DFT results

TlGaI4(110) surface (P2_1/c) was studied in r²SCAN+rVV10, where its surface energy equals 0.14 J/m².
Na3Ba2Th3F18(310) surface (Im-3m) was studied in DFT (r2SCAN) (remark: may be polar), where its surface energy equals 0.69 J/m².
Within DFT (r2SCAN), ordered BeSe0.375S0.625(110) surface (P-4) is found to have a surface energy of 0.64 J/m².
Within DFT (r2SCAN), Cu2SiO3(100) surface (Cmc2_1) (remark: may be polar) is found to have a surface energy of 2.62 J/m².
Within DFT (PBEsol), A15 Mo3Ir(211) surface is found to have a surface energy of 3.14 J/m².
Within DFT (r2SCAN), MoO3(001) surface (I-42d) (remark: may be polar) is found to have a surface energy of 1.81 J/m².
Within DFT (r2SCAN), the (100) surface of Tb3Pd3Ga8 (Cmcm) is found to have a surface energy of 1.28 J/m².
MgZnSi2N4(210) surface (Pc) was studied in r²SCAN+rVV10, where its surface energy equals 2.51 J/m².
Within DFT (r2SCAN), the (10-13) surface of LaAuSb (P63/mmc) is found to have a surface energy of 0.82 J/m².
The (11-25) surface of ScW3N6 (P63/mcm) was studied in DFT (r2SCAN), where its surface energy equals 1.06 J/m².
Within DFT (r2SCAN), Nb6Ni16Ge3As4(10-17) surface (R-3m) (no spin) is found to have a surface energy of 1.89 J/m².
Within DFT (r2SCAN), Heusler Co2TiGe(331) surface is found to have a surface energy of 2.40 J/m².
The (001) surface of W2SeS3 (Pnma) was studied in DFT (r2SCAN), where its surface energy equals 0.04 J/m².
Within DFT (r2SCAN), Sr5NiPt2Zn2(041) surface (Cmcm) (no spin) is found to have a surface energy of 0.47 J/m².
LaBiO2Te(001) surface (I4mm) was studied in r²SCAN+rVV10 (remark: may be polar), where its surface energy equals 0.93 J/m².
RbCdCl3(120) surface (Pnma) was studied in r²SCAN+rVV10, where its surface energy equals 0.36 J/m².
Within DFT (PBEsol), VW(211) surface (Fd-3m) is found to have a surface energy of 3.53 J/m².
Within DFT (r2SCAN), Cu2ZnSiS4(110) surface (Pmn2_1) is found to have a surface energy of 0.34 J/m².
Within optB86b-vdW, GaS2(001) surface (P-4m2) is found to have a surface energy of 0.16 J/m².
Within DFT (r2SCAN), Ba6Lu2Al4O15(013) surface (P2/c) is found to have a surface energy of 1.13 J/m².
Tm3Bi13O24(01-1) surface (P1) was studied in DFT (r2SCAN) (remark: perhaps lowered by a distortion), where its surface energy equals 0.44 J/m².
Within r²SCAN+rVV10, the (21-30) surface of Nb3W2Si3C (P63/mcm) is found to have a surface energy of 2.70 J/m².
ZrSnO3(0001) surface (R-3) was studied in DFT (r2SCAN), where its surface energy equals 0.03 J/m².
HfWSi(101) surface (Pnma) was studied in DFT (r2SCAN), where its surface energy equals 2.56 J/m².